DFT results

interstitial hydrogen at the (103)/[010] symmetric tilt boundary in MoSi2 (C11b structure), preferred interstitial site, areal solute density 1/0.99 nm⁻² by r2SCAN (remark: not checked against measurements) → ΔE for moving the solute from an interstitial site in bulk MoSi2 to the segregation site (negative = downhill) 0.00 eV
tetragonal-phase MoSi2(110) / TiN(111) (Ti-terminated) coincidence interface containing interstitial N, one solute per 0.71 nm² of interface, lattice-matched at 4:9 surface cells with a 0.1° twist, mismatch strain of 0.9% and 0.6% taken up by TiN by r2SCAN (remark: not checked against measurements; an idealized interface, with no sites tried inside the TiN) → most negative segregation energy from an interstitial site in bulk MoSi2 (negative if segregation is favoured) -3.84 eV
interstitial C at the coincidence interface of tetragonal MoSi2(110) with bcc Ta(110), one solute per 1.06 nm² of interface, lattice-matched at 3:7 surface cells with a 24.7° twist, mismatch strain of 1.4% and -3.1% taken up by Ta by PBEsol (remark: not checked against measurements; an idealized interface, with no sites tried inside the Ta) → most negative segregation energy from an interstitial site in bulk MoSi2 (negative if segregation is favoured) -4.73 eV
interstitial N at the coincidence interface of tetragonal MoSi2(110) with N-terminated WC-type TaN(0001), one solute per 0.71 nm² of interface, lattice-matched at 4:9 surface cells with a 0.1° twist, mismatch strain of 2.8% and 2.5% taken up by TaN by RPBE (remark: not checked against measurements; an idealized interface, with no sites tried inside the TaN) → most negative segregation energy from an interstitial site in bulk MoSi2 (negative if segregation is favoured) -3.33 eV
interstitial F at the coincidence interface of tetragonal MoSi2(110) with Ti(0001), one solute atom per 0.71 nm², matched at 4:9 surface cells, rotated by 0.1°, Ti strained by 2.8% and 2.5% by PBEsol (remark: not checked against measurements; an idealized interface, with no sites tried inside the Ti) → most negative segregation energy from an interstitial site in bulk MoSi2 (negative if segregation is favoured) -6.02 eV